Compound; Space group; Functional; Enthalpy of formation [eV per atom]
Cu2Si; R-3m; MACE-MPA-0 (machine-learned potential); 0.03